Calculated properties

Calculations on AlCuSe$_{3}$Zn (Cm, no. 8) with HSE06 yield a D$_{calc}$ of 4.863 g/cm3, a mean nearest-neighbor separation of 2.398 angstrom, a cell length a of 13.19 angstrom, a cell length b of 3.973 angstrom, a unit cell dimension c of 5.665 angstrom and an angle β between the conventional lattice vectors a and c of 115.4 deg. Calculations on AgAs$_{2}$K$_{5}$ (R$\bar{3}$m, no. 166) (lattice parameters set to Rb$_{5}$AgAs$_{2}$ values) with LMBJ yield a calculated minimum direct energy gap of 1.645 eV. With PBEsol, we obtain for RhNi3Al4 (P4/mmm) a N(E) within ~0.2 eV of E$_{F}$ of 0.506 states/eV per atom, a Voigt–Reuss–Hill shear modulus of 71.12 GPa, a Hill-averaged Young's modulus of 188.7 GPa, an elastic modulus C$_{11}$ of 220.4 GPa, an elastic modulus C$_{12}$ of 162.5 GPa and an elastic modulus C$_{13}$ of 160.2 GPa. Calculations on ZnB2O4 (I4/m) with MACE-MPA-0 (machine-learned potential) yield a compression modulus of 42 GPa. With PBEsol, we obtain for pyrite-type GeN$_{2}$ (uniaxially strained by -3% along [111], zero transverse strain) (remark: doubtful) a m$_{h}$* (harmonic average over directions) of 0.487 mₑ. With TASK, we obtain for Al$_{2}$GeS (I$\bar{4}$2d, no. 122) a threshold energy for strong absorption (10 per micrometer) of 3.160 eV, a power reflection coefficient at 589 nm of 24.46 %, an index of refraction at 589 nm of 2.957, an extinction coefficient k at 589 nm of 0.000, an index of refraction at 193 nm of 1.918 and an extinction coefficient k at 193 nm of 2.231. With HSE06, we obtain for F$_{6}$FeTl (R$\bar{3}$, no. 148) a magnetic moment per atom of 0.62 Bohr magnetons per atom. Calculations on Ba$_{2}$H$_{2}$S (I4/mmm, no. 139) with HSE06 yield a formation energy of -1.20 eV/atom. Calculations on Ge$_{3}$O$_{8}$Sr$_{5}$ (I4mm, no. 107) with HSE06 yield a threshold energy for strong absorption (10 per micrometer) of 2.965 eV, a power reflection coefficient at 589 nm of 17.57 %, an index of refraction at 589 nm of 2.444, an extinction coefficient k at 589 nm of 0.000, an index of refraction at 193 nm of 2.037 and an extinction coefficient k at 193 nm of 0.928. With HLE16, we obtain for Cs2K2HgSb2 (R-3m) an electron effective mass of 0.55 mₑ. With B3PW91, we obtain for Cd$_{2}$CuScTe$_{4}$ (Ama2, no. 40) (remark: doubtful: it includes the strain energy of another functional's geometry) an energy relative to the I$\bar{4}$2m ordering of 12.19 meV atom⁻¹. Calculations on Te$_{4}$Ti$_{2}$Zn (C2/m, no. 12) with PBEsol yield a volume of 23.6 Å3/atom.